B3LYP-D4/C-PCM with no outer waters run on aqueous [Au(C2H3O2)(H2O)], linear, singlet, ligand bound by 1 carboxyl O; ligand, in any protonation state: acetate finished: O–H bond length for the most positively charged H = 0.974 Å, ZPVE = 198.3 kJ/mol, CN_Au = 2
B3LYP-D4/C-PCM with no outer waters run on [Cu(C2O4)(OH)(H2O)2]⁻(aq), square pyramidal, doublet, ligand bound by 2 carboxyl O; ligand, in any protonation state: oxalate finished: O–H bond length for the most positively charged H = 0.972 Å, ZPVE = 227.7 kJ/mol, CN_Cu = 5
B3LYP-D4/C-PCM with no outer waters run on [Ru(SO4)2(H2O)4]⁻(aq), octahedral, doublet, ligand bound by 2 sulfuryl O; ligand, in any protonation state: sulfate finished: O–H bond length for the most positively charged H = 0.973 Å, ZPVE = 365.5 kJ/mol, CN_Ru = 6
B3LYP-D4/C-PCM with no outer waters run on aqueous [MoCl5(H2O)], octahedral, doublet finished: O–H bond length for the most positively charged H = 0.974 Å, ZPVE = 81.9 kJ/mol, CN_Mo = 6
B3LYP-D4/C-PCM with no outer waters run on [Si(C2H4NO2)(OH)3] in aqueous solution, trigonal bipyramidal, singlet, ligand bound by 1 O on N and 1 carbonyl O, protonated at amide N; ligand, in any protonation state: acetohydroxamate finished: O–H bond length for the most positively charged H = 0.969 Å, ZPVE = 295.7 kJ/mol, CN_Si = 5
B3LYP-D4/C-PCM with no outer waters run on aqueous [WO2(C2O4)(OH)2]²⁻, distorted octahedral, singlet, ligand bound by 2 carboxyl O; ligand, in any protonation state: oxalate finished: O–H bond length for the most positively charged H = 0.969 Å, ZPVE = 154.1 kJ/mol, CN_W = 6
B3LYP-D4/C-PCM with no outer waters run on aqueous [NbOF4(OH)]²⁻, octahedral, singlet finished: O–H bond length for the most positively charged H = 0.969 Å, ZPVE = 59.3 kJ/mol, CN_Nb = 6
B3LYP-D4/C-PCM with no outer waters run on [Sn(C2O4)(OH)2]²⁻(aq), distorted seesaw, singlet, ligand bound by 2 carboxyl O; ligand, in any protonation state: oxalate finished: O–H bond length for the most positively charged H = 0.970 Å, ZPVE = 128.7 kJ/mol, CN_Sn = 4
B3LYP-D4/C-PCM with no outer waters run on [Sn(C3H4N2)(OH)(H2O)]⁺ dissolved in water, distorted trigonal pyramidal, singlet, ligand bound by 1 ring N, protonated at ring N; ligand, in any protonation state: imidazole finished: O–H bond length for the most positively charged H = 0.973 Å, ZPVE = 288.8 kJ/mol, CN_Sn = 3
B3LYP-D4/C-PCM with no outer waters run on [Zr(C2H5O2)(OH)3(H2O)] in aqueous solution, distorted octahedral, singlet, ligand bound by 1 alcohol O and 1 alcohol OH, protonated at coordinated alcohol O; ligand, in any protonation state: ethylene glycol finished: O–H bond length for the most positively charged H = 0.971 Å, ZPVE = 356.9 kJ/mol, CN_Zr = 6
B3LYP-D4/C-PCM with no outer waters run on dication [Fe(C2F3O2)(H2O)5]²⁺ in water, octahedral, sextet, ligand bound by 1 carboxyl O; ligand, in any protonation state: trifluoroacetate finished: O–H bond length for the most positively charged H = 0.974 Å, ZPVE = 399.4 kJ/mol, CN_Fe = 6
B3LYP-D4/C-PCM with no outer waters run on [MoO(O2)2(OH)]⁻(aq), roughly pentagonal pyramidal, singlet, ligand bound by 4 O; ligand, in any protonation state: peroxide finished: O–H bond length for the most positively charged H = 0.971 Å, ZPVE = 73.3 kJ/mol, CN_Mo = 6